| crystal | space group | theory | modulus of rigidity [GPa] | modulus of elasticity [GPa] |
|---|---|---|---|---|
| HfZrO4 | P-1 | r2SCAN meta-GGA | 98 | 251 |
| orthorhombic Al2Cs4O5 | Pnma | r2SCAN meta-GGA | 14 | 38 |
| ThS2 | P63/mmc | r²SCAN+D4 | 14 | 36 |
| tetragonal Mn2La2KO7 | I4/mmm | r2SCAN meta-GGA | 77 | 199 |
| orthorhombic NiP2 | Pnnm | r2SCAN meta-GGA | 102 | 251 |
| orthorhombic ScGe2 | Cmcm | r2SCAN meta-GGA | 60 | 147 |
| tetragonal GaLiGeO4 | P4_122 | r2SCAN meta-GGA | 93 | 237 |
| rhombohedral Ga2HgSe2 | R-3m | r²SCAN+rVV10 | 14 | 36 |